Computed values

Formula	Symmetry	Case	Method	Remark	Result
hexagonal Laves phase ReBe$_2$	-	-	DFT (r2SCAN)	-	volume 9.7 Å³/atom
MgNiF6	P312	-	r2SCAN+U	-	bulk modulus 76 GPa
beta-lithium gallate	-	-	G₀W₀@r2SCAN	-	theoretical excess of the least direct gap over the band gap by G0W0, before the exciton 0.00 eV
Y$_2$AsO$_4$(N$_3$)	#2	-	r2SCAN+rVV10	-	lowest optical vibration 53 cm⁻¹; highest vibration at Γ, with the longitudinal shift 2279 cm⁻¹; total width of the hyperbolic ranges 572 cm⁻¹; lowest polar vibration 80 cm⁻¹
Ti$_6$AlC$_2$H	#160	-	DFT (r2SCAN)	-	formation energy -0.60 eV/atom
Th$_3$InC	#221	wavelength: 450, thickness: 10	DFT (PBEsol)	-	chroma C* 2; share of sunlight that a flat surface absorbs 37 %; transmittance of daylight through a film 10 nm thick 20 %; width of the hyperbolic range of photon energy 0.00 eV; contrast of the reflectance between polarisations at 450 nm 0 points
ordered Ba$_{0.5}$Sr$_{0.5}$HfO$_3$	#63	-	DFT (r2SCAN)	-	volume 14.2 Å³/atom
Sr$_4$NiAu	#14	-	DFT (r2SCAN)	-	magnetic moment 0.00 μB/atom
ScTiTaO6	Pc	-	DFT (r2SCAN)	-	formation energy -3.42 eV/atom
BiSF	#129	-	r2SCAN+rVV10	-	formation energy -1.43 eV/atom
LuGeF$_7$	#176	-	hybrid DFT (HSE06)	-	theoretical band gap 8.23 eV
PrRuC$_2$	#38	-	DFT (r2SCAN)	4f levels left out	theoretical band gap 0.00 eV
LuSF	#166	-	hybrid DFT (HSE06)	-	theoretical least direct gap 4.31 eV
LiCrF$_4$	#65	-	DFT (r2SCAN)	-	volume 10.6 Å³/atom
Lu$_3$In$_3$SiF$_{22}$	#148	-	DFT (r2SCAN)	-	density 4.73 g/cm³; energy above competing phases 31 meV/atom; cohesive energy 5.03 eV/atom
Ti2Mn3NiC	P4/mmm	-	r2SCAN, from the Fermi surface	-	mean plasma frequency 3.28 eV
Li4H	Pm-3m	-	DFT (PBEsol)	-	logarithmic mean energy of the phonons that couple 35.7 meV; London penetration depth without defects 66 nm; coherence length without defects 48 nm; spread of the superconducting gap over the Fermi surface 134 %; product of λ and the phonons' mean square energy 1407 meV²
Zr$_3$I$_4$Br$_2$	#8	-	vdW-DF-cx	-	density 6.13 g/cm³
In$_2$ZrSi$_3$O$_9$	#176	-	a calculation of effective masses (r2SCAN on HSE06's structure, without spin-orbit coupling)	-	mean hole mass in r2SCAN 1.24 mₑ; density-of-states mass of the electrons 3.45 mₑ; electron mass in the lightest direction 0.41 mₑ; electron mass in the heaviest direction 5.88 mₑ; electrons' distance to the next band at their edge 0.47 eV; density-of-states mass of the holes 1.62 mₑ
Li3NbO4	Pmn21	-	DFT (r2SCAN)	-	density 3.31 g/cm³; cohesive energy 5.42 eV/atom
YbCu$_2$Ge$_2$	#139	-	phonons alone in r2SCAN, at 300 K	-	mean free path of electrons at 300 K in r2SCAN 12.7 nm
bismuth trifluoride	#148	-	r2SCAN+rVV10	without LO-TO splitting	highest zone-center phonon 434 cm-1
chalcopyrite BeCN$_2$	#122	-	r2SCAN+rVV10	-	magnetic moment 0.00 μB/atom
antiperovskite Y$_3$AlC	-	-	DFT (r2SCAN)	-	plasmonic quality −ε1/ε2 at 633 nm 0.00; reflectance at 633 nm 43 %; contrast of the reflectance between polarisations at 633 nm 0 points